Within rev-vdW-DF2//r2SCAN+rVV10, the reaction O-H* + HfCl4 → O-HfCl3* + HCl at a full inhibitor layer of CF3COOH (bound by CF3COOH + OH* → C2O2F3* + H2O; 3.4 per nm²), less one molecule per cell, on non-crystalline SiO₂ with 4.1 surface OH groups per square nanometer (in-plane cell area 1.45 nm²) (remark: not checked against measurements; one patch of a glass that a learned potential made; the slab has a lower form) is found to have a saddle-point energy relative to the isolated reactants of -0.13 eV, a transition-state energy relative to the adsorbed state of 0.49 eV, a TS energy on the inhibited surface relative to that on the uninhibited surface, each at its best site of 0.33 eV, a reaction energy before product desorption, relative to the separated reactants of -0.24 eV and a reaction energy to the fully separated products, referenced to the separated reactants of -0.25 eV.